At the HSE06 level, MgZrO3 in R3c shows a theoretical min. direct gap of 6.46 eV.